{"formula": "Ta4Nb2Mo3W3", "sg": "#166", "case": "superlattice with 2/2 periodicity", "xc": "PET-OMAD-S (machine-learned potential)", "formation energy [eV per atom]": 0.05}
{"formula": "PtSiGe", "sg": "#129", "case": "superlattice with 1/1 periodicity", "xc": "HSE06", "remark": "doubtful: it includes the strain energy of another functional's geometry", "formation energy [eV per atom]": -0.44}
{"formula": "RuIn2", "sg": "#123", "xc": "PBEsol", "formation energy [eV per atom]": -0.06}
{"formula": "CuAgC4N6", "sg": "#12", "case": "superlattice with 1/1 periodicity", "xc": "LDA", "remark": "doubtful: it includes the strain energy of another functional's geometry", "formation energy [eV per atom]": 0.31}
{"formula": "CdZn2Bi2", "sg": "#164", "xc": "r2SCAN-L", "remark": "doubtful: it includes the strain energy of another functional's geometry", "formation energy [eV per atom]": 0.10}
{"formula": "Ga4TeSeS2", "sg": "P3m1", "case": "3 + 3 superlattice", "xc": "r2SCAN+D3(BJ)", "formation energy [eV per atom]": -0.63}
{"formula": "Ti3MoCu2", "sg": "#123", "xc": "PET-OMat-S (machine-learned potential)", "formation energy [eV per atom]": -0.10}
{"formula": "SnAsSe3", "case": "two-dimensional crystal", "xc": "PET-OMAD-S (machine-learned potential)", "remark": "doubtful: it includes the strain energy of another functional's geometry", "formation energy [eV per atom]": -0.22}